First-principles data

With PBEsol on HSE06 geometries, we obtain for a N–Si defect pair (N_C–Si_C) in 4H-SiC (4H polytype, charge 0, spin 1/2, on the hexagonal site of C and the quasi-cubic site of C, about Cs symmetry, nucleus: Si with 4 Si at 2.15 to 2.19 Å, part of the defect, 2.17 Å from the atom with the most spin) (remark: this charge is never the stable one; rough, as it's sensitive to the k-mesh; the isotropic part lacks core polarization) an isotropic ²⁹Si hyperfine coupling a of -27.4 MHz and an axial ²⁹Si hyperfine coupling b (A∥ = a + 2b) of -1.17 MHz.